PET-OMat-S (machine-learned potential) gives the point defect V_Ni⁰ in rhombohedral Hf₂NiAl₃ (#166) (24-atom supercell, referenced to the pure elements) a formation energy of 2.43 eV. HSE gives the point defect Al_Si⁰ in trigonal LaAl₂Si₂ (#164) (45-atom supercell, referenced to the pure elements) (remark: doubtful: it includes the strain energy of another functional's geometry) a formation energy of 0.79 eV. BLYP gives a neutral Se vacancy (6-fold site) in a sheet of In3Se4 (28-atom cell, In-rich) a formation energy of 0.16 eV. PET-OMAD-S (machine-learned potential) predicts that the point defect Gaᵢ⁰ in tetragonal Ca₂Au₄AgGa₃ (#115) (30-atom supercell, referenced to the pure elements) has a formation energy of 0.74 eV. GGA-PBEsol predicts that the point defect Ru_Ir⁰ (14-fold site) in tetragonal RuIr₂NiAl₄ (#99) (32-atom supercell, referenced to the pure elements) has a formation energy of 0.18 eV. HSE gives the point defect V_Ge⁰ (site 1 of 2) in orthorhombic La₅Ge₂Te (#69) (32-atom supercell, referenced to the pure elements) (remark: doubtful: it includes the strain energy of another functional's geometry) a formation energy of 2.69 eV. OFR2 gives the point defect V_Nb⁰ (site 5 of 5) in tetragonal TaNb₁₄Sb (#123) (32-atom supercell, referenced to the pure elements) (remark: doubtful: it includes the strain energy of another functional's geometry) a formation energy of 2.73 eV. LAK gives the point defect Mo_Se⁰ (next to 2 Mo and 1 W) in a sheet of WMo₂Se₆ (27-atom supercell, referenced to the pure elements) (remark: doubtful: it includes the strain energy of another functional's geometry) a formation energy of 4.23 eV.